{"formula": "LaOF", "sg": "F-43m", "case": "(110) surface, 10.2 Å film", "xc": "LDA", "remark": "doubtful: it includes the strain energy of another functional's geometry", "surface energy [J/m²]": 0.99}
{"formula": "Cu3Au-type MnPt3(111) slab", "case": "15.6 Å film", "xc": "MACE-MPA-0 (machine-learned potential)", "surface energy [J/m²]": 1.69}